At the r2SCAN+rVV10 level, a free-standing (011) film of 8 cation layers cut from polar orthorhombic (Pca21) Hf0.5Zr0.5O2 (polar axis c, Hf and Zr in alternate planes, at -3% biaxial strain, bare) (remark: not checked against measurements; it may have no barrier to the lower form; only metastable) shows an average bond length in cation layer 7 from the positive polar surface of 2.113 Å and an average bond length in cation layer 8 from the positive polar surface of 2.069 Å.